[PBE0-D3(BJ)//ωB97X-D3(BJ)] vapor-phase Se(CF3)2 splitting into neutral Se(CF3) and CF3 fragments (remark: not checked against measurements): ΔE_diss(0 K) = 2.59 eV